At the HSE06 hybrid DFT level, the (010) surface of SrMg3SnN4 in Cm (3.4 Å film) shows a calculated minimum direct band gap of 1.306 eV.
At the DFT (PBEsol) level, Au substituting for Al in Ti4AlN3 in P63/mmc (25% Au) shows a calculated gap between the highest occupied and lowest unoccupied levels of 0.000 eV.
At the vdW-DF2 level, the (110) surface of Ca3IrSn3 in C2/m (8.4 Å film) (remark: doubtful: it includes the strain energy of another functional's geometry) shows a surface formation energy of 0.8 J m⁻².
According to TM, a neutral Si vacancy defect (site 2 of 3) in Ca₂TaPt₃Si₄ in P4̄m2, No. 115 (40-site supercell) has a N(E) within ~0.4 eV of EF of 0.467 states/eV per atom.